First-principles data

According to PBEsol on HSE06 geometries, a defect pair of C replacing Al and interstitial H in corundum (Al2O3) (charge +1, spin 1/2, about C1 symmetry, nucleus: Al with 6 O at 1.76 to 2.17 Å, 3.14 Å from the atom with the most spin) (remark: this charge is never the stable one) has an aluminum-27 nuclear quadrupole coupling eQV_zz/h of 7.70 MHz and a Voronoi spin population of the atom of 0.009 electrons.